First-principles data

| compound | space group | theory | photon energy at which the direct absorption coefficient reaches 1 μm⁻¹ [eV] | computed optical absorption onset relative to Eg [eV] | photon energy at which the direct absorption coefficient reaches 10 μm⁻¹ [eV] | absorption coefficient at 589 nm from direct transitions [per μm] | maximum theoretical PV efficiency for a 0.5-micrometer-thick absorber (direct absorption only) [%] |
|---|---|---|---|---|---|---|---|
| SrAgP3O9 | #2 | r2SCAN shifted to the HSE06 gap | 5.85 | 0.78 | 7.83 | 0.00 | 0.0 |
| Ca2YNbO6 | #7 | r2SCAN shifted to the HSE06 gap | 5.50 | 0.10 | 5.63 | 0.00 | 0.0 |
| KNa2AsS4 | #121 | r2SCAN+rVV10 shifted to the HSE06 gap | 3.84 | 0.72 | 4.33 | 0.00 | 0.6 |
| KNaGeF6 | #62 | r2SCAN shifted to the HSE06 gap | 9.20 | 0.58 | 9.48 | 0.00 | 0.0 |